Computed values

Compound	Space group	lab value	Functional	Result
ZrMnSi	P-62m, #189	-	r2SCAN meta-GGA	ΔHf -0.76 eV/atom
Cs9MgI11	P63, #173	-	r2SCAN meta-GGA	magnetization M 0.00 Bohr magnetons per atom
lead aluminate (PbAl2O4)	Ama2, #40	-	HSE06 hybrid DFT	calculated min. direct gap 5.27 eV; calculated band gap in the presence of spin-orbit coupling 5.02 eV
CsTlGe2Te3	P213, #198	-	r²SCAN+rVV10	calculated electronic band gap 1.42 eV
TaNb2N5(100) surface	Cmcm, #63	-	r2SCAN meta-GGA	surface energy γ 1.30 J/m2
Ti2NiGe2	Pmn21	-	r2SCAN meta-GGA	ΔHf -0.63 eV/atom
aluminium arsenate (AlAsO4)	I-4, #82	AlAsO4 (trigonal, P3121): density 3.25 g/cm³ (298 K)	r²SCAN+rVV10	density 2.92 g/cc; energy relative to competing phases 62 meV per atom; E_coh per atom 5.21 eV/atom
Ru2WO7	P21/c	-	r²SCAN+rVV10	density 7.44 g/cc; energy relative to competing phases 61 meV per atom; E_coh per atom 5.79 eV/atom; density of states at the Fermi level 0.26 per eV per atom